First-principles data

According to r2SCAN meta-GGA, N at the O position (next to 1 Hf, 2 La and 1 Sr) in HfLa2O6Sr (space group R3) (1 in 18) has an energy of substitution of 5.53 eV.
At the MACE-MPA-0 (machine-learned potential) level, Au at the Cu position in AgCuNiSn (space group Ama2) (1 in 8) shows an energy of substitution of 0.06 eV.
According to BEEF-vdW, Zn at the C position in Ag2CO3 (space group P21/m) (1 in 6) (remark: doubtful: it includes the strain energy of another functional's geometry) has an energy of substitution of 2.96 eV.
According to r2SCAN-L, Na substituting for Sr (site 2 of 3) in Sr3Mn2FeO9 (space group P3m1) (1 in 9) (remark: doubtful: it includes the strain energy of another functional's geometry) has an energy of substitution of 4.22 eV.